Computed values

ωB97M-V/C-PCM//B3LYP-D4 gives acid hydrolysis of the Si–N bond in the silicon nitride cluster model Si(NH2)3-NH2 by H3O⁺ in aqueous solution (1 explicit waters beyond the reactants, c(etchant) = 1 mol/L, associative) (remark: this method missed its lab check; with so few waters the separated reactants lie too high, so the etchant seems too reactive) a Gibbs free energy of the reactant complex relative to the separated reactants at 25 °C of -62.7 kJ/mol, a Gibbs energy of activation Δ‡G for TS1 measured from the isolated reactants (formation of the Si-O bond, 25 °C) of -39.7 kJ/mol, a ΔG of the first intermediate (adduct) vs. separated reactants at 25 °C of -45.6 kJ/mol, a G(TS2, 2 H transfers) − G(separated reactants) at 25 °C of -32.0 kJ/mol, a ΔG(IM2) relative to isolated reactants (adduct, T = 25 °C) of -121.3 kJ/mol and a Gibbs free energy of TS3 (Si-N bond cleavage) relative to the separated reactants at 25 °C of -91.6 kJ/mol.
r2SCAN+rVV10 predicts that initially bare Si(100), with buckled dimers (p(2×2)), after adsorbing 8.5 I per nm² (1.18 nm² cell) (remark: a rebuilt layer, which a real surface needn't reach; from a provisional projection) has an average back-bond ICOHP to Si before surface modification (bonds that stay intact, surface Si that receives 1 added I) of -5.46 eV and an avg. ICOHP (Si–Si back bonds, intact), after modification, surface Si bound to 1 added I of -5.30 eV.
ωB97M-V/SMD//B3LYP-D4 gives the first transition state for Si–O bond cleavage in SiF3-OSiH3 (SiO2 cluster model) by HF in water (1 further explicit water, etchant at 1 mol/L, associative path; at this point: Si-F forms and H transfer) a Wiberg bond order between the central Si and the leaving O of 0.76, an IAO charge on the central Si atom of 2.08 e, a charge of the departing O atom in the intrinsic atomic orbital basis of -1.02 e and a WBI(Si–F, forming) of 0.23.
HSE06 gives an Ir atom occupying a Bi lattice site in BiSbTe3 in No. 10 (atomically ordered alloy) a shortest Ir–Te separation, defect charge 0 of 2.67 Å and a distance of the Ir atom from the lattice site, charge 0 of 0.31 Å.